First-principles data

formula; case; functional; remark; transition-state Bader charge of the reacting Si atom [e]; transition-state Bader charge of the reacting O atom [e]; transition-state Bader charge of the reacting Hf atom [e]; transition-state Bader charge of the reacting N atom [e]
a-SiO2 (4.1 OH/nm²); "reaction [C4H7O2]* + HfCp(NMe2)3 → NMe2* + [C4H7O2]Hf(C5H5)(NMe2)2 (HfCp(NMe2)3 = (cyclopentadienyl)tris(dimethylamido)hafnium) at a full inhibitor layer of butanoic acid (bound by nPrCOOH + OH* → C4H7O2* + H2O; 3.4 per nm²), less one molecule per cell,, 1.45 nm² supercell"; r²SCAN+rVV10; "an unconfirmed saddle; one patch of a glass that a learned potential made; the slab has a lower form"; 3.31; -1.42; 2.36; -1.24